DFT results

HSE06 gives LaRh2GeP (space group I4mm) a N(E) within ~0.2 eV of E_F of 0.390 states/eV per atom.